- Mg2Cu3S4Te [R3m]: HSE06 D(E) averaged from about 0.2 eV below to about 0.2 eV above EF 0.504 states/eV per atom
- Sr4NiPtCu2P4 [Imm2], (001) biaxial strain, ε = +2%: r2SCAN lowest optical-branch frequency at the BZ center (negative for an imaginary mode) 71.88 cm^-1
- K6B2SbAsP2 [P1]: SevenNet-l3i5 (machine-learned potential) ΔHf -0.3 eV/atom
- TaNbSi2As2 [P4mm]: r2SCAN ΔHf -0.6 eV/atom
- CdMgSSe [P-4m2]: PBEsol conduction-band effective mass 0.16 m_0
- 211 MAX phase Ta2AlC, +2.4% biaxial strain in (10-10), no Poisson relaxation: r2SCAN D(E) averaged from about 0.2 eV below to about 0.2 eV above EF 0.336 states/eV per atom, strain energy Es 23.78 meV/atom, mean in-plane stress σ∥ (positive = tensile) 10.37 GPa
- CsRbH2S2 [Pm], (100) biaxial strain, ε = -0.75%: r2SCAN mean atomic volume 29 Å3/atom
- D019 MoRh3 [P6_3/mmc]: PBEsol D(E) averaged from about 0.2 eV below to about 0.2 eV above EF 0.801 states/eV per atom
- LaLiSTe [R-3m]: PET-OMat-S (machine-learned potential) VRH shear modulus G 18.01 GPa, VRH-averaged elastic modulus E 47.04 GPa, elastic tensor component C11 65.91 GPa, elastic tensor component C12 34.17 GPa, elastic tensor component C13 27.11 GPa, elastic tensor component C33 57.11 GPa
- CsRbH2Cl4 [I422]: r2SCAN (remark: without LO-TO splitting) ω_max(Γ) 870 cm^-1
- Ti2VWN2 [P4mm]: PET-MAD-S 1.6 (machine-learned potential) ΔHf -0.6 eV/atom
- CaSn2Sb [P4/mmm]: MS-B86bl calculated band gap Eg 0.0 eV